Crystal, Case, Method, Remark, Result
gaseous Re(OH)4, name: tetrahydroxorhenium, PBE0-D3(BJ)//ωB97X-D3(BJ), -, electronic energy of the quartet relative to the doublet 0.17 eV
single Rh adatom on α-cristobalite SiO2(101) with 2.4 OSiMe3 and 2.4 OH per nm², unreacted on the surface, rev-vdW-DF2, the same calculation in r2SCAN+rVV10 missed its lab check; an atom lies within the surface; rests on an intact structure that is metastable against reacting with the surface, binding energy against the free atom (positive if bound) 1.90 eV
one N atom replacing one O atom in a-InGaZnO4, "at an O site originally bonded to Ga at 1.88 Å, Zn at 2.06 Å, Ga at 2.15 Å, In at 2.18 Å", DFT-r2SCAN, "a learned potential made the glass; not checked against measurements, and a related check on crystals missed; one site in one model; may include the glass's own relaxation; includes a lasting rearrangement of the glass", transition level above valence band (+1/-1) 0.48 eV
amorphous HfO2 with 6.7 OH per nm², "reaction SiH4 → SiH3* + H*, 1.19 nm² cell", rev-vdW-DF2//r2SCAN+rVV10, r2SCAN+rVV10 missed its lab check on barriers; a higher saddle may lie on the way; one patch of a glass that a learned potential made; other bonds change too; the saddle covers only part of the step, activation barrier (from the adsorbed state) 0.86 eV; transition-state energy (relative to the separated reactants) 0.54 eV
"SiH(ads) layer on C49-TiSi2(021) (Si-term., a < c < b)", surface cell area 1.36 nm², rev-vdW-DF2, -, work function (0.7 per nm²) 4.81 eV; mean Bader charge per adsorbate (0.7 per nm²) -0.18 e; work function (2.2 per nm²) 4.63 eV; mean Bader charge per adsorbate (2.2 per nm²) -0.19 e; work function (3.7 per nm²) 4.48 eV; mean Bader charge per adsorbate (3.7 per nm²) -0.19 e
"stepped Si(001)-(2×1) with rebonded SB steps, H-terminated except at the reaction site", "reaction GeH4(g) → GeH3* + H* (dissociative adsorption) at the two atoms of the upper terrace's last dimer (bare Si and bare Si), 4.73 nm² surface cell", HSE06-D3(BJ)//r2SCAN+rVV10, r2SCAN+rVV10 missed its lab check on barriers, activation barrier (from the adsorbed state) 0.24 eV; transition-state energy (relative to the separated reactants) -0.06 eV; reverse barrier 2.41 eV; overall barrier (largest rise from any state to a later one) 0.24 eV
"Ru(0001), with a quarter layer of O in hcp hollows (2×2)", "Xe atom (bonded to Ru of the surface) of reacted XeF2 (split into Xe (on Ru) and 2 × F (on Ru)), coverage 0.99 per nm²", PBEsol ΔSCF on r2SCAN+rVV10 geometries, not checked against measurements; other products may be lower, "core-level Xe 3d5/2 binding-energy shift (relative to Xe bonded to 2 F in gaseous XeF2, after adding the adsorbate-free surface's work function) -4.32 eV"
"initially bare Si0.5Ge0.5(100), with buckled dimers (p(2×2)), after adsorbing 6.5 HF per nm²", "removal of one surface atom as SiF4(g), 1.23 nm² cell", HSE06//r2SCAN+rVV10, "not checked against measurements; a rebuilt layer, which a real surface needn't reach; an upper bound; one random arrangement of the alloy", "removal energy (at the easiest site found, with any ligands taken from the surface) 1.19 eV"